Q: What does r2SCAN+D3(BJ)+SOC give for Al2Mo5W [P-4m2]?
A: The ΔEf is -0.23 eV/atom.